Calculated properties

When the product complex of the gas-phase silylation Al(CH3CH(CH3)O)(CH3)2 + Si2H6 → Al(CH3CH(CH3)O)(SiH3)(CH3) + SiH3CH3 (spin singlet) is calculated with ωB97X-D3(BJ), the length of the Al–C bond that is cleaved in the reaction is 3.66 angstrom, the bond order (Mayer) of the Al–C bond broken on going from reactants to products is 0.00, the Si–Si distance (breaking bond) is 4.49 angstrom, the Si–Si Mayer bond order (breaking bond) is 0.00, the Al–Si separation for the bond created by the reaction is 2.44 angstrom and the MBO of the Al–Si bond that forms in the reaction is 0.94. When the reaction RuCp2 → C10H9Ru* + H* (by C-H scission, with the H going to the surface's N; RuCp2 = bis(cyclopentadienyl)ruthenium) at a full inhibitor layer of bis(dimethylamino)dimethylsilane (bound by SiMe2(NMe2)2 → SiC4H12N* + C2H6N*; 1.1 per nm²) on bare TiN(100) (1.78 nm² cell, gas at 10 Pa) is calculated with transition-state theory on rev-vdW-DF2//r2SCAN+rVV10 (remark: not checked against measurements; its electronic state is in doubt; the product can fall back, so it assumes a further step that takes 1 s; with estimated vibrations), the log10 of the net rate per site in s⁻¹ at 150 °C, ignoring competing reactions is -21.4, the log10 of the net rate per site in s⁻¹ at 250 °C, ignoring competing reactions is -19.7 and the log10 of the net rate per site in s⁻¹ at 350 °C, ignoring competing reactions is -18.4. We ran r2SCAN-D4//ωB97X-D3(BJ) on the formation of the CO⁺/Mn(CO)4⁻ ion pair in electron collisions with free Mn(CO)5 molecules (remark: not checked against measurements) and found that its 0 K thermochemical threshold energy is 13.37 eV. When a magnesium-on-aluminum substitution (Mg<sub>Al</sub>) in α-Al<sub>2</sub>O<sub>3</sub> (charge -1, atom: O with 3 Al at 1.81 to 1.92 Å and 1 Mg at 1.95 Å, 1.9 Å from the defect) is calculated with HSE06 ΔSCF on r2SCAN geometries (remark: such values missed their lab check), the O 1s core-level binding energy shift from the defect-free crystal is -0.87 eV.